[DD-r²SCAN] AlN, Co incorporated on the Al sublattice (Co_Al), net magnetization 5 μB (q = +1), 4 μB (q = 0) (remark: such values missed their lab check): relaxation energy in charge state +1, from the equilibrium geometry of charge state 0 = 0.55 eV, S (q = +1, from the q = 0 geometry) = 6.3, effective phonon frequency ħΩ for charge state +1 in the +1/0 configuration coordinate diagram = 77 meV, relaxation energy in charge state 0, from the equilibrium geometry of charge state +1 = 0.57 eV, S (q = 0, from the q = +1 geometry) = 6.5, effective phonon frequency ħΩ for charge state 0 in the +1/0 configuration coordinate diagram = 80 meV